| compound | system | functional | remark | result |
|---|---|---|---|---|
| bare monoclinic HfO2(-111) | Cl atom (bonded to 2 Hf of the surface) of reacted Si2Cl6 (split into Cl4Si2 (on Hf and O) and 2 × Cl (on Hf)), coverage 0.76 per nm² | r²SCAN on r²SCAN+rVV10 geometries | other products may be lower | ground-state q_Bader(Cl) -0.70 e; net Bader charge of the core-ionized chlorine atom, core-hole charge included 0.02 e; adsorbate Bader electron gain in the core-hole state (overstates charge transfer) 0.22 |
| hydroxylated (0001) surface of α-Al2O3 with a bridging OH density of 15.3 nm⁻² | Cl atom (in C3H7Cl2Si; bonded to Si; accepting an H bond from O; one of 2 alike) of the adsorbed product of the step O-H* + Si(nPr)Cl3 → O-Si(nPr)Cl2* + HCl, coverage 0.73 per nm² | r²SCAN on r²SCAN+rVV10 geometries | the product may have lower forms | ground-state q_Bader(Cl) -0.77 e; net Bader charge of the core-ionized chlorine atom, core-hole charge included 0.01 e; adsorbate Bader electron gain in the core-hole state (overstates charge transfer) 0.13 |
| dehydrated amorphous SiO2 with strained, exposed Si sites and 1.4 free OH/nm² | Cl atom (bonded to Si of the surface) of reacted ZrCl4 (split into Cl3Zr (on O) and Cl (on Si)), coverage 0.69 per nm² | r²SCAN on r²SCAN+rVV10 geometries | one small patch, and a learned potential made the glass; the surface is metastable, as it has a lower form; other products may be lower | ground-state q_Bader(Cl) -0.76 e; net Bader charge of the core-ionized chlorine atom, core-hole charge included 0.05 e; adsorbate Bader electron gain in the core-hole state (overstates charge transfer) 0.17 |
| NH2- and NH-covered beta-phase Si3N4(0001) (6.0 and 6.0 per nm², respectively) | Cl atom (bonded to Hf; accepting an H bond from N; one of 3 alike) of intact adsorbed HfCl4, coverage 0.67 per nm² | r²SCAN on r²SCAN+rVV10 geometries | - | ground-state q_Bader(Cl) -0.64 e; net Bader charge of the core-ionized chlorine atom, core-hole charge included 0.07 e; adsorbate Bader electron gain in the core-hole state (overstates charge transfer) 0.11; spread of the Cl 2p3/2 initial-state shifts across like atoms (highest minus lowest) 0.13 eV |
| silicon (100) surface (2×1) whose dimers each carry one hydrogen atom and one OH group, with all the groups on the same side of the row | Cl atom (bonded to Hf; one of 4 alike) of intact adsorbed HfCl4, coverage 0.85 per nm² | r²SCAN on r²SCAN+rVV10 geometries | - | ground-state q_Bader(Cl) -0.63 e; net Bader charge of the core-ionized chlorine atom, core-hole charge included 0.06 e; adsorbate Bader electron gain in the core-hole state (overstates charge transfer) 0.12; spread of the Cl 2p3/2 initial-state shifts across like atoms (highest minus lowest) 0.07 eV |